crystal & symmetry & system & measured & theory & result \\
\hline
Ni-In compound Ni$_{2}$In$_{3}$ & P$\bar{3}$m1 & (10$\bar{1}$0) surface, 11.3 Å thick film & - & GGA-PBEsol & mean distance to the nearest neighbour 2.570 Å; distance between the film's outermost nuclei 10.16 Å; shortest distance between two atoms 2.468 Å \\
LiTi2S4 & Fd-3m & neutral Ti vacancy, 28-atom cell, from the pure elements & - & GGA-PBEsol & formation energy 4.39 eV \\
Sb4S3Te3 & - & neutral Sb vacancy (next to 5 S and 1 Te) in a sheet, 20-atom cell, from the pure elements & - & PET-OMat-S (machine-learned potential) & formation energy 1.68 eV \\
C40 tantalum disilicide & P6$_{2}$22 & (0001) surface, 11.0 Å thick film & TaSi2 (P6222): work function = 4.71 eV (298 K) & GGA-PBE & work function 4.20 eV \\